Calculated properties

AgYSn2 (P4/mmm) by PET-MAD-S 1.6 (machine-learned potential) => lowest zone-center optical phonon frequency (negative if imaginary) 49.26 1/cm
delafossite silver indium oxide, +2% uniaxial strain along [11-20], other dimensions held by DFT-r2SCAN => lowest zone-center optical phonon frequency (negative if imaginary) 82.61 1/cm
rhombohedral aluminum monotelluride (AlTe) (R3m, rhombohedral), at 2 GPa by r2SCAN+D3(BJ) => lowest zone-center optical phonon frequency (negative if imaginary) 52.38 1/cm, direction-averaged lattice contribution to the thermal conductivity at 300 K 14.40 W/m·K, basal-plane (⊥ c) lattice thermal conductivity at T = 300 K 19.90 W/m·K, mean κ_lat of the monoisotopic crystal at T = 300 K 16.09 W/m·K
hexagonal BaLiSi (P63/mmc, hexagonal) by PET-OMat-S (machine-learned potential) (remark: doubtful: it relaxed to a cell whose proportions differ from the given one's by over 8%) => lowest zone-center optical phonon frequency (negative if imaginary) 62.84 1/cm
triclinic GaBr2I (P-1, triclinic), at 2 GPa by PET-OMat-S+D3(BJ) (machine-learned potential) => lowest zone-center optical phonon frequency (negative if imaginary) 41.26 1/cm
trigonal MgCd5Se2Te4 (P3m1, trigonal) by DFT-PBEsol => lowest zone-center optical phonon frequency (negative if imaginary) 17.92 1/cm, direction-averaged lattice contribution to the thermal conductivity at 300 K 3.333 W/m·K, basal-plane (⊥ c) lattice thermal conductivity at T = 300 K 3.585 W/m·K, mean κ_lat of the monoisotopic crystal at T = 300 K 3.378 W/m·K
cubic nickel(II) orthosilicate (Ni2SiO4) (Fd-3m, cubic), +1.6% biaxial strain in the (110) plane by Hartree-Fock => lowest zone-center optical phonon frequency (negative if imaginary) 149.2 1/cm
cubic MgLa3O (Pm-3m, cubic) by vdW-DF3-opt2 => lowest zone-center optical phonon frequency (negative if imaginary) 77.04 1/cm
rhombohedral ordered Mg0.5Hg0.25Zn0.25Te (R3m, rhombohedral) by PET-MAD-S 1.6 (machine-learned potential) => lowest zone-center optical phonon frequency (negative if imaginary) 21.40 1/cm, direction-averaged lattice contribution to the thermal conductivity at 300 K 2.808 W/m·K, basal-plane (⊥ c) lattice thermal conductivity at T = 300 K 3.614 W/m·K, κL,c(300 K) 1.197 W/m·K, mean κ_lat of the monoisotopic crystal at T = 300 K 2.880 W/m·K
rhombohedral ordered CdS0.2Se0.4Te0.4 (R3m, rhombohedral) by DFT-PBEsol => lowest zone-center optical phonon frequency (negative if imaginary) 35.88 1/cm
monoclinic ordered LiAlSe1.5Te0.5 (C2, monoclinic) by DFT-r2SCAN => lowest zone-center optical phonon frequency (negative if imaginary) 72.15 1/cm, mean electronic dielectric constant ε∞ 4.865, directionally averaged long-wavelength refractive index 2.206
orthorhombic TaIr5 (Cmmm, orthorhombic), +1.5% biaxial strain in the (001) plane by DFT-HSE06 => lowest zone-center optical phonon frequency (negative if imaginary) 109.0 1/cm